{"formula": "Zn2CdTe3", "sg": "No. 9", "xc": "DFT-r2SCAN", "electron effective mass [electron masses]": 0.10}
{"formula": "CdPtSn2O6", "sg": "Cmmm", "case": "-1.5% uniaxial strain along [001]", "xc": "MACE-MPA-0 (machine-learned potential)", "energy relative to the unstrained cell [meV/atom]": 1.658, "uniaxial stress, positive in tension [GPa]": -2.722}
{"formula": "B1 hafnium carbide", "case": "uniaxial strain ε = +1% along [110]", "xc": "DFT-HSE06", "density of states within about 0.2 eV of the Fermi level [states/eV per atom]": 0.097, "energy relative to the unstrained cell [meV/atom]": 1.695, "uniaxial stress, positive in tension [GPa]": 4.451}
{"formula": "InBPAs", "sg": "No. 25", "xc": "PET-OMAD-S (machine-learned potential)", "formation energy [eV per atom]": 0.03}